First-principles data

Formula	Symmetry	Functional	Remark	Result
Ta3TiC2Si2	P3m1	HSEsol	-	theoretical band gap 0.00 eV
intermetallic Mn7Pd9	I4/mmm	DFT-LDA	-	density of electronic states g(E) within roughly 0.4 eV on either side of the Fermi level 0.474 states/eV per atom; near-EF spin polarization 13.16 %; largest atomic spin magnetic moment 3.749 μB
Li3AuS2	R32	HSE06 hybrid DFT	-	electron band mass 0.58 m₀
C4H11NO2Te	Pmn21	HSE06+D3(BJ)	doubtful: it includes the strain energy of another functional's geometry	formation energy from the elements -0.22 eV/atom
Ni2GeSi	Pmc21	MACE-MPA-0 (machine-learned potential)	-	volume per atom 12.9 Å3/atom
Co2Pt5Ge3Si5	R3m	PET-OMat-S (machine-learned potential)	-	volume per atom 16.5 Å3/atom
PbBi2S4 (lead bismuth sulfide)	Cmcm	MS-B86bl	doubtful	absorption index k at 589 nm 1.257
ScSiIO6	P312	r2SCAN meta-GGA	doubtful: two programs disagree under PBEsol	real part of the complex refractive index at 589 nm 3.342; absorption index k at 589 nm 0.123
KInMo2O8	P-3m1	r2SCAN-L	doubtful: it includes the strain energy of another functional's geometry	formation energy from the elements -2.10 eV/atom
C32H34N2O2S2	P-1	r2SCAN+D3(BJ)	doubtful	electron band mass 3.04 m₀
Cs2TcFCl5	I4mm	WC	-	density of electronic states g(E) within roughly 0.2 eV on either side of the Fermi level 1.635 states/eV per atom
intermetallic TaMoPt8	Cmmm	PET-OMAD-S (machine-learned potential)	without LO-TO splitting	highest optical phonon frequency at Γ 224 cm^-1
RbZnP	P-6m2	HSE06 hybrid DFT	-	c33 56.28 GPa; c44 14.71 GPa; Poisson's ratio νH in the Hill approximation 0.221; longitudinal wave velocity of the polycrystalline aggregate 4.360 km s⁻¹; transverse sound velocity vt of the polycrystalline aggregate 2.611 km s⁻¹; elastic-constant Debye temperature TD 288.1 K
C4Te6	P21/c	HSE06+D3(BJ)	doubtful: it includes the strain energy of another functional's geometry	formation energy from the elements 0.94 eV/atom
Al6NPAs4	Pm	DFT-LDA	-	density of electronic states g(E) within roughly 0.4 eV on either side of the Fermi level 0.031 states/eV per atom
intermetallic Mg4Pd3Cu	Cmcm	HSE12s	-	density of electronic states g(E) within roughly 0.4 eV on either side of the Fermi level 0.290 states/eV per atom